We ran HSE06 on an N vacancy near the interface of Si4O5N2 on Si(001) (1.7 Å into the amorphous Si4O5N2 from interface 1, at a site bonded to 3 Si) (remark: one site in one model; the carrier is trapped on other atoms nearby; its rebonding leaves an atom further out short of a bond; not converged with the cell's size; this method missed its lab check) and found that its effective correlation energy U for defect charge q = 0 is 0.15 eV.
When interstitial O in amorphous In2O3 (at a site where it rests at charge 0 as a peroxide ion, with O bonded to In at 2.15 Å, In at 2.40 Å, and O bonded to In at 2.20 Å, In at 2.23 Å, In at 2.26 Å) is calculated with HSE06 (relaxed in HSE06) (remark: a learned potential made the glass; not checked against measurements, and a related check on crystals missed; one site in one model; a lower form of another sort isn't counted), the U_eff is -1.30 eV.
We ran HSE06 on Al2O3/In0.5Ga0.5As(110) interface with a nearby arsenic vacancy (site 3.1 Å inside In0.5Ga0.5As from interface 1, where the upper (110) face of In0.5Ga0.5As meets Al2O3, with 2 Ga and 2 In nearest neighbours) (remark: one site in one model; includes a wider rearrangement of the stack; not converged with the cell's size; this method missed its lab check) and found that its effective correlation energy U for defect charge q = +1 is 0.76 eV, its effective correlation energy U for defect charge q = 0 is 0.09 eV, its effective correlation energy U for defect charge q = -1 is 0.59 eV and its effective correlation energy U for defect charge q = -2 is -0.10 eV.
We ran HISS on a missing Si atom near the SiO2/4H-SiC(11-20) interface (4H-SiC side of interface 1, depth 6.8 Å, site with 4 C neighbors) (remark: one site in one model; the same calculation in HSE06 missed its lab check) and found that its effective correlation energy U for defect charge q = -2 is 0.36 eV and its effective correlation energy U for defect charge q = -3 is 0.53 eV.
We ran HISS on a Si-site vacancy close to the interface of a HfO2/SiO2 bilayer on Si(110) (on the Si side, 2.8 Å from interface 1 (SiO2 on the top (110) face of Si), site with 4 Si nearest neighbors) (remark: one site in one model; includes a wider rearrangement of the stack; not converged with the cell's size; the same calculation in HSE06 missed its lab check) and found that its effective correlation energy U for defect charge q = +1 is -0.23 eV.
When H_i near the Al2SiO5/GaN(0001) interface (2.5 Å into the amorphous Al2SiO5 from interface 1, the Ga face, (0001), of GaN against Al2SiO5, bonded to 1 O at charge +1, bonded to 1 Al + 1 Si at charge -1) is calculated with HSE06 (remark: one site in one model; includes a wider rearrangement of the stack; this method missed its lab check), the effective correlation energy U for defect charge q = 0 is -4.09 eV.
We ran TASK on N_O in the vicinity of the SiO2/Si3N4 heterointerface (within a-Si3N4, 0.3 Å beyond interface 2, first shell of 2 Si) (remark: one site in one model; the same calculation in HSE06 missed its lab check) and found that its effective correlation energy U for defect charge q = 0 is 1.31 eV.
We ran r2SCAN on interstitial oxygen near the interface between amorphous ZrO2 and the underlying amorphous Al2O3 (a-ZrO2, 4.4 Å from interface 2, bonding 2 O + 1 Zr (charge +2) / 3 Zr (charge -2)) (remark: one site in one model; the same calculation in HSE06 missed its lab check) and found that its effective correlation energy U for defect charge q = +1 is 0.72 eV and its effective correlation energy U for defect charge q = 0 is 0.61 eV.
We ran HISS on H_i at the Si3N4/Al0.25Ga0.75N interface for both polarities of Al0.25Ga0.75N (within amorphous Si3N4, 5.7 Å from interface 2, where it meets the (000-1) nitrogen face of Al0.25Ga0.75N, attached to 1 N at charge +1 versus 1 Si at charge -1) (remark: one site in one model; its rebonding leaves an atom further out short of a bond; the defect moves or rebonds away from this site; the H stays a proton, with its electrons on the stack's own atoms; its depth differs with its charge; the same calculation in HSE06 missed its lab check) and found that its effective correlation energy U for defect charge q = 0 is -4.04 eV.
When interstitial Si near the interface of SiO2 on Si(001) (model 3) (distance to interface 1 = 1.0 Å, in a-SiO2, CN(O) = 3 at q = +2, CN(H) = 1 and CN(Si) = 3 at q = 0) is calculated with HISS (remark: one site in one model; includes a wider rearrangement of the stack; the defect moves or rebonds away from this site; the same calculation in HSE06 missed its lab check), the effective correlation energy U for defect charge q = +1 is -0.95 eV.
We ran HISS on a near-interface V_As in a pseudomorphic Al0.25Ga0.75As/GaAs(001) heterostructure (in GaAs, 9.2 Å from interface 1, bonded to 4 Ga atoms) (remark: one site in one model; the same calculation in HSE06 missed its lab check) and found that its effective correlation energy U for defect charge q = +2 is -0.20 eV, its effective correlation energy U for defect charge q = +1 is 0.93 eV and its effective correlation energy U for defect charge q = 0 is -0.09 eV.
We ran r2SCAN on O interstitial close to the Si(001)/Al2O3 interface (1.9 Å from interface 2 into the Si, lower (001) Si face in contact with Al2O3, 2×Si bonds for Q = 0, 2×Si bonds for Q = -2) (remark: one site in one model; includes a wider rearrangement of the stack; its rebonding leaves an atom further out short of a bond; not converged with the cell's size; its depth differs with its charge; the same calculation in HSE06 missed its lab check) and found that its effective correlation energy U for defect charge q = -1 is 0.05 eV.
We ran TASK on nitrogen substituting for oxygen near the interface of amorphous Al2O3 on amorphous InGa3Zn2O8 (within a-Al2O3, 0.7 Å beyond interface 1, first shell of 3 Al) (remark: one site in one model; includes a wider rearrangement of the stack; not converged with the cell's size; its depth differs with its charge; the same calculation in HSE06 missed its lab check) and found that its effective correlation energy U for defect charge q = +2 is 0.66 eV.
When interstitial O in amorphous In-Ga oxide (In:Ga = 1:5) (at a site where it rests at charge 0 as a peroxide ion, with O bonded to Ga at 1.97 Å, Ga at 2.01 Å, and O bonded to Ga at 1.92 Å, Ga at 2.02 Å) is calculated with HISS (remark: a learned potential made the glass; not checked against measurements, and a related check on crystals missed; a single hole may be bound too weakly; one site in one model; includes a lasting rearrangement of the glass; a lower form of another sort isn't counted), the U_eff is -2.20 eV.
We ran r2SCAN on N on O's site near the interface of SiO2 on the polar faces of GaN (6.0 Å into the amorphous SiO2 from interface 2, the N face, (000-1), of GaN against SiO2, at a site bonded to 2 Si) (remark: one site in one model; includes a wider rearrangement of the stack; not converged with the cell's size; the same calculation in HSE06 missed its lab check) and found that its effective correlation energy U for defect charge q = +1 is -1.35 eV.
We ran TASK on a near-interface V_As in a pseudomorphic In0.5Al0.5As/In0.5Ga0.5As(001) heterostructure (at a depth of 6.6 Å in the In0.5Ga0.5As from interface 1, with 2 Ga + 2 In as nearest neighbors) (remark: one site in one model; the defect moves or rebonds away from this site; not converged with the cell's size; the same calculation in HSE06 missed its lab check) and found that its effective correlation energy U for defect charge q = -2 is -0.16 eV.